First-principles data

## Mg3Pt2ZnGa3 (P-62m)
r2SCAN results
calculated band gap Eg: 0.00 eV

## anti-rutile Ti2N, uniaxially strained by +1.5% along [110]
GFN1-xTB (tight binding) results
remark: without LO-TO splitting
maximum zone-center phonon frequency (no LO-TO splitting): 370 1/cm

## SrMgTl2Cl6 (R-3)
r2SCAN+rVV10+SOC results
harmonic average of the effective mass of holes over crystal directions: 2.555 mₑ

## CdPbF6 (#148)
SevenNet-0 (machine-learned potential) results
remark: doubtful: it relaxed to a cell whose proportions differ from the given one's by over 8%; without LO-TO splitting
maximum zone-center phonon frequency (no LO-TO splitting): 503 1/cm

## Cs2ZnCl4 (#139)
r2SCAN results
lowest zone-center optical phonon frequency (negative if imaginary): -39.98 1/cm

## CoSi (#62), (001)-plane biaxial strain: +1.2%
HSE06 results
calculated band gap Eg: 0.00 eV

## CuCdGaS3 (#8)
HSE06 results
remark: doubtful: it includes the strain energy of another functional's geometry
enthalpy of formation: -0.70 eV/atom

## TiTe (#187)
AM05 results
N(E) within ~0.2 eV of EF: 0.333 states/eV per atom
Fermi velocity averaged over the Fermi surface: 1.941 10⁵ m/s

## ordered K0.5Na0.5BaBr3 (#146), (0001)-plane biaxial strain: +0.75%
r2SCAN results
elastic strain energy: 0.296 meV per atom
mean in-plane normal stress in the tension-positive convention: 0.162 GPa

## Ti2MoAl5 (#47)
PBEsol results
Debye characteristic temperature from elastic data: 539.8 K

## RbBrF2 (#166), in the unit cell of KBrF2
HSE06 results
remark: doubtful: a control may not isolate what it is meant to, or may not be quite as described
calculated smallest direct gap: 4.637 eV

## ordered TiPtSn0.5Si0.5 (#160)
PET-OMat-S (machine-learned potential) results
lowest zone-center optical phonon frequency (negative if imaginary): 80.37 1/cm